Formula  Space group  System  Theory  Remark  Result
InSc2Y3N6  P2/m  neutral Y vacancy defect (VY) (site 1 of 2), 24-atom supercell, referenced to the pure elements  DFT-LDA  doubtful: it includes the strain energy of another functional's geometry  formation energy E_f 9.71 eV
ordered Cd0.75Zn0.25Te0.5Se0.5  Cmm2  substitutional As on the Se site (AsSe), x_As = 12.5%  DFT-LDA  -  lattice constant a 8.596 Å; b-axis lattice constant 8.688 Å; lattice parameter c 6.103 Å; average bond length at the dopant site (4 nearest neighbors) 2.511 Å; volume change per atom -0.338 %
MgCuSn  F-43m  (110) surface, 11.0 Å film  DFT (PBE)  -  average nearest-neighbour interatomic distance 2.671 Å; separation of the film's two opposite outermost atomic planes 8.968 Å; minimum atomic pair distance r_min 2.620 Å
Al2In2S5O  C2  -  r2SCAN meta-GGA  -  ΔEf -1.14 eV atom⁻¹
mohite (dicopper tin trisulfide)  -  (010) facet, 11.6 Å thick layer  DFT (PBE)  doubtful: the cells may differ in a second way, such as a distortion that only some of them made, so their differences needn't come from the stated change  separation of the film's two opposite outermost atomic planes 9.765 Å
LaNaOSe(11-20) slab  R3m  16.0 Å thick layer  r2SCAN meta-GGA  -  CBM depth below vacuum 1.96 eV
ordered GeSe0.5Te0.5  P21/m  -  rev-vdW-DF2  -  electron effective mass m* 0.22 m_e
In2ScYN4  P4/mmm  -  DFT (PBEsol)  -  lattice constant a 3.304 Å; lattice parameter c 9.324 Å